| Formula | Space group | Case | Functional | Remark | Result |
|---|---|---|---|---|---|
| ordered In0.4Al0.6N | #5 | - | hybrid DFT (HSE06) | - | volume 12.2 Å³/atom |
| magnesium carbide (Mg2C) | #225 | tungsten-on-magnesium substitution, 1 in 32 | DFT (r2SCAN) | - | lattice constant a 5.422 Å; mean distance from the doped site to its 4 nearest neighbours 2.202 Å; change in volume per atom -0.023 % |
| MgOsO4 | - | (010) film, about 13 Å thick ({110} on the underlying tetragonal axes), with S for the outermost O | HISS | doubtful: this k-mesh is coarse for a metal | work function 6.32 eV |
| Hf5Fe4Ga intermetallic | #123 | - | DFT (r2SCAN) | doubtful; without LO-TO splitting | highest zone-center phonon 235 cm-1 |